reaction Ir(EtCp)(cod)* + O* → Ir(cyclo[CH2CH2CHCHCH2CHCHCH])(EtCp)* + OH* on Ir(100), cod: 1,5-cyclooctadiene / r2SCAN+rVV10//rev-vdW-DF2 (remark: the same calculation in rev-vdW-DF2 missed its lab check) / activation barrier from the separately adsorbed reactants: 1.02 eV
the reaction Cu(hfac)(cod)* + H* → Cu(cod)* + Hhfac* on Al-terminated θ-CuAl2(001) precovered with 13.7 H per nm², 1.83 nm² cell, Hhfac: hexafluoroacetylacetone (enol), cod: 1,5-cyclooctadiene, hfac: hexafluoroacetylacetonate / rev-vdW-DF2 (remark: this method missed its lab check on clean surfaces' barriers; the surface itself rearranges; the layer rearranges into a higher form than its reference, and a lower one may exist; an adsorbed state may be short-lived; it may split as it lands; may include a further rebuilding of the surface; only an estimate, as no saddle converged) / activation barrier from the separately adsorbed reactants: 2.00 eV
the reaction Mo(C6H6)(CO)3* + O* → Mo(CO)3* + cyclo[CH(O)CHCHCHCHCH]* on Mo(110) precovered with 9.1 O per nm², 1.75 nm² cell / RPBE//rev-vdW-DF2 (remark: the path's real top is probably higher; only an estimate, as no saddle converged) / activation barrier from the separately adsorbed reactants: 4.38 eV
reaction Rh(MeCp)(chd)* + O* → Rh(MeCp)* + cyclo[CH(O)CHCH2CH2CHCH]* on Rh(100), chd: 1,3-cyclohexadiene / r2SCAN+rVV10//rev-vdW-DF2 (remark: the same calculation in rev-vdW-DF2 missed its lab check; an adsorbed state has a lower form, perhaps behind a barrier; the path may rise further; only an estimate, as no saddle converged) / activation barrier from the separately adsorbed reactants: 0.65 eV